## Ba4SrGaAl5 (space group P-6m2)
r2SCAN+D4 results
density of states within about 0.4 eV of the Fermi level: 0.654 states/eV per atom

## Sc5Si3 (space group P63/mcm)
PBEsol results
density of states within about 0.4 eV of the Fermi level: 0.698 states/eV per atom

## Pd2Ge (space group P31m), point defect In(Ge) (site 1 of 2), 1 in 9
r2SCAN results
density of states within about 0.4 eV of the Fermi level: 0.264 states/eV per atom

## Mo3ReS6Se2 (space group Pmm2), neutral S-on-Se antisite, 24-atom cell
SOGGA results
remark: doubtful: the cells may differ in a second way, such as a distortion that only some of them made, so their differences needn't come from the stated change
density of states within about 0.4 eV of the Fermi level: 0.190 states/eV per atom

## FeGa5 (space group I4/mcm), point defect Mn(Fe), 1 in 8
r2SCAN results
density of states within about 0.4 eV of the Fermi level: 0.390 states/eV per atom
spin polarisation near the Fermi level: -35.12 %
net spin moment of the cell: 13.14 μB
largest spin moment on one atom: 2.480 μB

## La2Rh2In (space group P4/mbm)
PBEsol results
density of states within about 0.4 eV of the Fermi level: 0.646 states/eV per atom

## lautite (CuAsS) (space group Pnma), point defect N(S), 1 in 8
r2SCAN results
density of states within about 0.4 eV of the Fermi level: 0.184 states/eV per atom

## Zr6IrSb2 (space group P31m)
PBEsol results
density of states within about 0.4 eV of the Fermi level: 0.800 states/eV per atom

## G-phase MnAl12, point defect Si(Mn), 1 in 4
HSE06 results
density of states within about 0.4 eV of the Fermi level: 0.331 states/eV per atom

## Zr2MoSi2 (space group P4/mbm), point defect Ga(Si), 1 in 12
HSE06 results
density of states within about 0.4 eV of the Fermi level: 0.282 states/eV per atom

## Sr2CaAg2 (space group P4/mbm), neutral point defect Ag(i), 30-atom cell
r2SCAN results
density of states within about 0.4 eV of the Fermi level: 0.633 states/eV per atom

## La3CuAl3Si2 (space group P31m), point defect Sb(Si), 1 in 6
SOGGA results
density of states within about 0.4 eV of the Fermi level: 0.444 states/eV per atom

## La5Ni5Cu2 (space group C2/m), Y substituting for La (11-fold site), 1 in 15
PBEsol results
density of states within about 0.4 eV of the Fermi level: 0.689 states/eV per atom

## Pd2In3 (space group P-3m1)
MS2 results
density of states within about 0.4 eV of the Fermi level: 0.273 states/eV per atom

## PtAg5 (space group P-6m2), Au substituting for Ag (site 2 of 3), 1 in 20
HSE12s results
remark: doubtful
density of states within about 0.4 eV of the Fermi level: 0.289 states/eV per atom

## Ti2V3W (space group R-3m)
HSE06 results
density of states within about 0.4 eV of the Fermi level: 1.263 states/eV per atom

## ordered Ga2P0.5Sb0.5Bi (space group P-42m)
PBEsol+D3(BJ) results
density of states within about 0.4 eV of the Fermi level: 0.078 states/eV per atom
energy of mixing from Ga4PBi3 and Ga4PSb3 in the P-43m structure: 3.719 meV/atom

## Sc6OsTe2 (space group P-62m), I substituting for Te, 1 in 6
r2SCAN results
density of states within about 0.4 eV of the Fermi level: 0.846 states/eV per atom

## Ta3As (space group I-4)
PBEsol results
density of states within about 0.4 eV of the Fermi level: 0.605 states/eV per atom

## Hf2AlN MAX phase (space group P63/mmc)
rev-vdW-DF2 results
density of states within about 0.4 eV of the Fermi level: 0.328 states/eV per atom

## Ti5Cu2Al3 (space group P-1), neutral point defect Cu(Ti) (next to 8 Al and 4 Ti), 30-atom cell
BEEF-vdW results
density of states within about 0.4 eV of the Fermi level: 0.922 states/eV per atom

## Ca20InHg11 (space group Cmm2)
r2SCAN+SOC results
density of states within about 0.4 eV of the Fermi level: 0.789 states/eV per atom

## Ta3RuSe8 (space group Cm), point defect Bi(Se) (site 3 of 4), 1 in 16
LDA results
remark: doubtful: the cells may differ in a second way, such as a distortion that only some of them made, so their differences needn't come from the stated change
density of states within about 0.4 eV of the Fermi level: 0.426 states/eV per atom

## TaCu3 (space group P4/mmm), point defect Ag(Cu) (13-fold site), 1 in 24
PBEsol results
remark: doubtful: it relaxed to a cell whose proportions differ from the given one's by over 8%
density of states within about 0.4 eV of the Fermi level: 0.579 states/eV per atom

## La2Rh3ZnSi4 (space group P-4m2), point defect Au(Rh) (5-fold site), 1 in 12
optB88-vdW results
density of states within about 0.4 eV of the Fermi level: 0.574 states/eV per atom

## ZrTiSe4 (space group P2/m)
r2SCAN results
density of states within about 0.4 eV of the Fermi level: 0.179 states/eV per atom

## TiMo11 (space group C2/m)
PBEsol results
density of states within about 0.4 eV of the Fermi level: 0.567 states/eV per atom

## La2PdSi3 (space group Fmmm), point defect Ba(La) (next to 4 Pd and 8 Si), 1 in 8
HSE06 results
density of states within about 0.4 eV of the Fermi level: 0.372 states/eV per atom

## Fe7PtNi6 (space group P4/mmm), point defect Co(Fe) (site 1 of 4), 7.14% Co
r2SCAN results
density of states within about 0.4 eV of the Fermi level: 0.604 states/eV per atom
spin polarisation near the Fermi level: -54.98 %
net spin moment of the cell: 47.48 μB
largest spin moment on one atom: 3.062 μB

## Rh3In (space group I4/mmm), Zn substituting for In, 1 in 8
HISS results
density of states within about 0.4 eV of the Fermi level: 0.447 states/eV per atom

## Pd7In3 (space group C2/m), neutral point defect V(Pd) (site 2 of 4), 30-atom cell
HISS results
density of states within about 0.4 eV of the Fermi level: 0.229 states/eV per atom

## La6SiP2S3 (space group C2/m), neutral point defect Si(i), 36-atom cell
vdW-DF3-opt2 results
density of states within about 0.4 eV of the Fermi level: 0.381 states/eV per atom